1. α-quartz SiO₂(101̄0) (7.6 vicinal silanols nm⁻²), those unreacted O-H bonds that were held in place (4 per cell) around the step O-H* + HfCl4 → O-HfCl3* + HCl, 1.3 nm² supercell: finite-field PBEsol (remark: not checked against measurements; the product may have lower forms; each bond is taken as a local mode) integrated molar absorption coefficient summed over their IR stretching bands (after the step, field normal to the surface) 13 km/mol
2. β-Si3N4(0001) with 6.0 NH2 and 6.0 NH per nm², those unreacted N-H bonds that were held in place (21 per cell) around the step N-H* + Mo(NtBu)2(NMe2)2 → N-Mo(NtBu)2(NMe2)* + HNMe2, 1.5 nm² cell: finite-field PBEsol (remark: not checked against measurements; the product may have lower forms; each bond is taken as a local mode) integrated molar absorption coefficient summed over their IR stretching bands (after the step, field normal to the surface) 183 km/mol